compound  space group  lab value  functional  result
AgAsSe2  No. 148  AgAsSe2 (rocksalt (B1), Fm-3m): band gap 0.9 eV  DFT-HSE06  calculated minimum direct band gap 1.76 eV
La3In2Ga3O12  Ia-3d  -  DFT-HSE06  calculated minimum direct band gap 4.57 eV; calculated band-gap energy (incl. SOC) 4.56 eV; density ρ 6.41 g/cm³; ΔE vs. competing phases -34 meV atom⁻¹
yttrium indium oxide (YInO2)  No. 160  -  DFT-HSE06  calculated minimum direct band gap 1.86 eV
PRhTe  No. 61  -  DFT-HSE06  calculated minimum direct band gap 1.44 eV